{"compound": "thermal ALD recipe for Al3Ti on aluminum-terminated Al3Ti(110) with Ti(N(CH3)2)4 dosed before AlH(CH3)2", "system": "doses: 10 Pa for 2 s then 100 Pa for 10 s, with 5 s purges", "method": "a mean-field microkinetic model on r²SCAN+rVV10//rev-vdW-DF2 (worse than guessing on published processes)", "remark": "this model missed its lab check; the model has no sink for the precursor's carbon, so any that stays limits growth; saturation is unsure, as dense layers rebuild the surface; the cycles deposit an excess of the co-reactant's metal, with solid AlN favoured; the co-reactant alone keeps depositing its own metal", "net Ti atom uptake per ALD cycle at 300 °C [atoms/nm²]": 0.00, "net Ti atom uptake per ALD cycle at 400 °C [atoms/nm²]": 0.00}